Ta₄Cu₂O₁₁ (space group C2/c, no. 15) by r2SCAN → enthalpy of formation -2.6 eV per atom
MoO₃ (molybdenum(VI) oxide) (space group P1̄, no. 2) by rev-vdW-DF2 → enthalpy of formation -2.0 eV per atom [observed: MoO3 (orthorhombic MoO3 type, Pnma): formation enthalpy -180.3 kcal/mol, or -1.955 eV/atom (298 K)]
GdTiTaO₆ (gadolinium titanium tantalate) (space group Pna2₁, no. 33) by r2SCAN+U → enthalpy of formation -3.5 eV per atom
Cu2FeAlO4 (space group Pmn21) by r2SCAN+U → enthalpy of formation -1.7 eV per atom